Simulation summary

Crystal  Case  Method  Result
Al(iPr-amd)(C2H5)/CoAl(110) (Al/Co termination)  iPr-amd: N,N'-diisopropylacetamidinate  rev-vdW-DF2  d(Al_ads–Co_surf), shortest 2.37 angstrom; shortest bond between an Al atom of the adsorbate and an Al atom of the surface 2.90 angstrom; d(N_ads–Al_surf), shortest 2.23 angstrom; longest intra-adsorbate Al-C bond length 2.46 angstrom; max. C-C bond length (adsorbate) 1.53 angstrom; longest intra-adsorbate Al-N bond length 2.04 angstrom
AlMeCl2 adsorbed on bare Co(0001)  coverage 1.19 per nm², reacted: split into AlCH3 (on Co) and 2 × Cl (on Co), 2 Al-Cl bonds opened  r2SCAN+rVV10  length of the shortest adsorbate-to-surface Al-Co bond 2.41 angstrom; length of the shortest adsorbate-to-surface Cl-Co bond 2.33 angstrom